First-principles data

tetragonal ordered Ta<sub>0.5</sub>Nb<sub>0.5</sub>Ni [P4/mmm], same cell size and shape as TaNbRu<sub>2</sub> / WC / electronic DOS in a window of about ±0.2 eV centered on the Fermi energy 1.483 states/eV per atom / ⟨v<sub>F</sub>⟩ 2.642 10⁵ m/s
rhombohedral CoPbF<sub>6</sub> [R-3] / r2SCAN meta-GGA / electronic DOS in a window of about ±0.2 eV centered on the Fermi energy 0.360 states/eV per atom / spin polarization P close to the Fermi level -93.96 % / G<sub>Hill</sub> 23.54 GPa / Hill Young's modulus E<sub>H</sub> 54.28 GPa / C<sub>11</sub> 48.36 GPa / C<sub>12</sub> -3.33 GPa
ZrSn2Se6 [R-3] / optB88-vdW / electronic DOS in a window of about ±0.2 eV centered on the Fermi energy 0.160 states/eV per atom
rhombohedral TaSe<sub>2</sub> [R-3m], under biaxial strain of +1% in the (0001) plane / HSE06+D3(BJ) / electronic DOS in a window of about ±0.2 eV centered on the Fermi energy 0.429 states/eV per atom / ⟨v<sub>F</sub>⟩ 6.288 10⁵ m/s / elastic strain energy 2.109 meV per atom / direction-averaged in-plane stress σ<sub>ip</sub> (positive for tension) 1.696 GPa
cubic ordered In<sub>0.75</sub>Ga<sub>0.25</sub> [Pm-3m] / HSE06 hybrid DFT / electronic DOS in a window of about ±0.2 eV centered on the Fermi energy 0.475 states/eV per atom / ⟨v<sub>F</sub>⟩ 12.77 10⁵ m/s
tetragonal In<sub>2</sub>SbTe [P4/mmm] / HSE06 hybrid DFT / electronic DOS in a window of about ±0.2 eV centered on the Fermi energy 0.276 states/eV per atom / ⟨v<sub>F</sub>⟩ 11.28 10⁵ m/s
tetragonal W<sub>2</sub>Ti<sub>2</sub>CuAl<sub>3</sub> [P4mm] / HSE12s+SOC / electronic DOS in a window of about ±0.2 eV centered on the Fermi energy 0.598 states/eV per atom
cubic KNaCdSn [F-43m] / HSE06 hybrid DFT / electronic DOS in a window of about ±0.2 eV centered on the Fermi energy 0.053 states/eV per atom
tetragonal Mg<sub>2</sub>Pt<sub>4</sub>Ag<sub>2</sub>B [I4/mmm] / DFT-LDA / electronic DOS in a window of about ±0.2 eV centered on the Fermi energy 0.248 states/eV per atom
rhombohedral Ca<sub>2</sub>RuZn<sub>3</sub> [R-3m] / DFT (PBEsol) / electronic DOS in a window of about ±0.2 eV centered on the Fermi energy 0.534 states/eV per atom / G<sub>Hill</sub> 35.01 GPa / Hill Young's modulus E<sub>H</sub> 91.42 GPa / C<sub>11</sub> 116.4 GPa / C<sub>12</sub> 44.47 GPa / C<sub>13</sub> 62.45 GPa
WIr4Al5 [P4/mmm] / DFT (PBEsol) / electronic DOS in a window of about ±0.2 eV centered on the Fermi energy 0.421 states/eV per atom / G<sub>Hill</sub> 103.8 GPa / Hill Young's modulus E<sub>H</sub> 271.3 GPa / C<sub>11</sub> 333.9 GPa / C<sub>12</sub> 207.8 GPa / C<sub>13</sub> 179.4 GPa
hexagonal FeCo<sub>4</sub>Mn [P6/mmm], +1.2% uniaxial strain parallel to [0001] / OFR2 (remark: doubtful) / electronic DOS in a window of about ±0.2 eV centered on the Fermi energy 0.874 states/eV per atom / spin polarization P close to the Fermi level -45.08 % / highest spin magnetic moment among all atomic sites 3.252 μB
Sr2Y [R-3m], on the lattice of Sr2Ca / r2SCAN meta-GGA / electronic DOS in a window of about ±0.2 eV centered on the Fermi energy 2.308 states/eV per atom / ⟨v<sub>F</sub>⟩ 1.739 10⁵ m/s / unscreened plasma energy averaged over polarisation directions 2.421 eV / basal-plane Drude plasma energy ħω_p 2.165 eV / ħω_p,c 2.864 eV / ρ × λ (directional average) 19.35 10⁻¹⁶ Ω m²
tetragonal NbNi [P4/mmm] / DFT-LDA / electronic DOS in a window of about ±0.2 eV centered on the Fermi energy 0.909 states/eV per atom / ⟨v<sub>F</sub>⟩ 4.584 10⁵ m/s
rhombohedral CuAlSn<sub>2</sub>O<sub>6</sub> [R3] / r2SCAN meta-GGA (remark: doubtful: the average over energy may be far from the value at the Fermi level itself, and can even change the other way) / electronic DOS in a window of about ±0.2 eV centered on the Fermi energy 0.651 states/eV per atom
orthorhombic V<sub>5</sub>Si [Cmmm] / DFT-LDA / electronic DOS in a window of about ±0.2 eV centered on the Fermi energy 1.006 states/eV per atom
tetragonal HfZr<sub>2</sub>Pd [P4/mmm] / BEEF-vdW / electronic DOS in a window of about ±0.2 eV centered on the Fermi energy 0.925 states/eV per atom
trigonal YZr<sub>2</sub>N<sub>3</sub> [P-3m1] / DFT-LDA / electronic DOS in a window of about ±0.2 eV centered on the Fermi energy 0.259 states/eV per atom
L12 Pt3Ni [Pm-3m], +2.25% shear strain between [110] and [001] / HSE06 hybrid DFT / electronic DOS in a window of about ±0.2 eV centered on the Fermi energy 0.574 states/eV per atom / highest spin magnetic moment among all atomic sites 1.498 μB / τ 2.340 GPa
half-Heusler MgAuSn [F-43m] / DFT-LDA / electronic DOS in a window of about ±0.2 eV centered on the Fermi energy 0.337 states/eV per atom / ⟨v<sub>F</sub>⟩ 10.13 10⁵ m/s
CaCu4P2 [R-3m] / DFT-LDA / electronic DOS in a window of about ±0.2 eV centered on the Fermi energy 0.208 states/eV per atom
cubic CuGaSn [F-43m] / HSE06 hybrid DFT / electronic DOS in a window of about ±0.2 eV centered on the Fermi energy 0.298 states/eV per atom / ⟨v<sub>F</sub>⟩ 13.76 10⁵ m/s
BaZnAuGa2 [Imm2], on the lattice of BaMgAuGa2 / r2SCAN meta-GGA / electronic DOS in a window of about ±0.2 eV centered on the Fermi energy 0.447 states/eV per atom / unscreened plasma energy averaged over polarisation directions 4.676 eV / ρ × λ (directional average) 16.02 10⁻¹⁶ Ω m²
cubic ZrTe [Fm-3m] / HSE06 hybrid DFT / electronic DOS in a window of about ±0.2 eV centered on the Fermi energy 0.792 states/eV per atom / ⟨v<sub>F</sub>⟩ 7.699 10⁵ m/s